DFT results

[DFT-r2SCAN] Y2In5Ge in Pmmm: EFG tensor eigenvalue Vzz for Y = 1.54 ×10²¹ V/m², electric field gradient asymmetry η at the yttrium nucleus = 0.32, EFG tensor eigenvalue Vzz for Ge = 15.0 ×10²¹ V/m², electric field gradient asymmetry η at the germanium nucleus = 0.06, absolute value of the nuclear quadrupole coupling constant of germanium = 71.2 MHz, position of the highest-frequency peak in the germanium NQR spectrum = 11.9 MHz